Calculated properties

- TiNbVIn (No. 123): r2SCAN formation energy -0.1 eV/atom
- Fe3InGaO6 (No. 1): r2SCAN+U formation energy -1.7 eV/atom
- Ti3B2 (No. 65): r2SCAN density 4.37 g/cm³, energy above competing phases 112 meV/atom, cohesive energy 5.89 eV/atom, states at Fermi level 0.42 per eV per atom
- CsAu (No. 142): r2SCAN formation energy -0.3 eV/atom
- LaRuSiO5 (No. 55): r2SCAN density 6.21 g/cm³, energy above competing phases 122 meV/atom, cohesive energy 6.25 eV/atom
- Na3HfRuO6 (No. 167): r2SCAN shear modulus 34 GPa, Young's modulus 87 GPa
- Be15SiB2C6 (No. 59): r2SCAN bulk modulus 194 GPa
- Rh(NO2)3 (R-3): r2SCAN formation energy -0.3 eV/atom
- (0001) Nb13B2N5 surface (No. 143): r2SCAN surface energy 2.6 J/m2
- (010) GaTi2TaO8 surface (No. 13): r2SCAN surface energy 1.2 J/m2
- MgZnSe2 (I-42d): HSE06 net magnetic moment 0.0 μB/atom
- SrAuAs (No. 194): r2SCAN+rVV10 bulk modulus 67 GPa
- La3TiO6 (No. 2): the learned potential PET-MAD, at its own relaxed structure and not DFT's volume in a learned potential, at its own relaxed structure 14.21 Å³ per atom, formation energy in a learned potential, at its own relaxed structures -3.562 eV per atom, energy above rivals in a learned potential, at its own relaxed structures 42 meV per atom
- Na4Li2ZrTi3Te9 (No. 156), double counting: fixed, bands: r2scan, kelvin: 600: r2SCAN+DMFT at 600 K with a fixed double counting magnetic ions' share of the states at the poorer edge of the gap by DMFT, taken as 0 if there is no gap or a wide band sets it 0.00 %
- SnS3 (No. 1): r2SCAN+rVV10 net magnetic moment 0.0 μB/atom
- Ru3Te5 (Cmc21): PET-MAD, harmonic, on a structure that the potential relaxed and DFT didn't lowest optical phonon at Γ (negative if imaginary) by a learned potential 47 cm⁻¹, highest phonon at Γ without the LO shift by a learned potential 240 cm⁻¹, lowest phonon among the waves that double the cell (negative if imaginary) by a learned potential 24 cm⁻¹, most imaginary phonon (negative, or 0 if there is none) by a learned potential 0 cm⁻¹, top of the phonon spectrum by a learned potential 242 cm⁻¹, mean phonon frequency by a learned potential 152 cm⁻¹